{"compound": "clean (111) surface of palladium", "system": "Mg atom (in C5H5Mg; bonded to 5 C, and to 3 Pd of the surface) of reacted MgCp2 (split into C5H5Mg (on Pd) and C5H5 (on Pd)), 0.95 nm⁻² coverage", "method": "r²SCAN ΔSCF on r²SCAN+rVV10 geometries", "remark": "its lab check passed, but had no case like this; its calibration, in a metal, may not carry over; other products may be lower", "binding energy of the Mg 2p3/2 photoemission line (zero at the Fermi level, calibrated using one measured line) [eV]": 49.35}